Simulation summary

Crystal, Symmetry, Case, Method, Energy of formation [eV/atom], experiment
Ba2 Li1 O4 Sc1, "P4/mmm, #123", -, r²SCAN, -2.93, -
Pb31 Se32 Sn1, "Pm-3m, #221", -, r2SCAN+rVV10, -0.66, -
F6 O1 Sr4, "P4_2/nmc, #137", -, r²SCAN, -3.98, -
Mg2 Mn3 O7, "P-1, #2", -, r²SCAN, -2.35, -
Mg2 S3 Zn1, "Fdd2, #43", -, r²SCAN, -1.41, -
B1 Ge1 Na1 O4, "I-4, #82", -, HSE, -2.10, -
Hg1 Pb3, "P4/mmm, #123", -, r2SCAN+rVV10, 0.01, -
Fe2Ni5Ga, Cmmm, -, r²SCAN, -0.15, -
Al1 Cu1 S1 Se1, "Cc, #9", -, HSE, -0.89, -
Li4 Mn1 O12 W3, "P1, #1", -, r2SCAN+U, -2.31, -
Al2 C1 S1, "P-3m1, #164", -, HSE, -0.69, -
Cr2 O6 Ta1, "P4_2/mnm, #136", -, r²SCAN, -2.61, -
Ge1 O56 V16 Zr7, "R-3, #148", -, r²SCAN, -2.81, -
2H-TaTe2, P63/mmc, -, r2SCAN+rVV10, -0.40, -
tetragonal BiOCl, P4/nmm, -, r2SCAN+rVV10, -1.50, "formation enthalpy -366.9 kJ/mol, or -1.268 eV/atom (298.15 K)"
F1 Hf32, "Pm-3m, #221", spin-unpolarized, r²SCAN, -0.04, -
Fe1 Se5 V2, "P-1, #2", -, r2SCAN+rVV10, -0.72, -
Li9Ag4, Fmm2, -, r²SCAN, -0.12, -
Ca16 Ge15 O48 Zr1, "P-1, #2", -, r2SCANh, -2.55, -
F2 N1 P1, "Cmc2_1, #36", -, r2SCAN+rVV10, -1.97, -
Cu2GeTe2S, Imm2, -, HSE, -0.21, -
N1 Sc2, "P-3m1, #164", -, r²SCAN, -1.42, -
Al1 La1 O6 Te1, "P-31c, #163", -, r²SCAN, -2.59, -
Fe1 Ga4 Rh5, "P4/mmm, #123", -, r2SCAN+rVV10, -0.65, -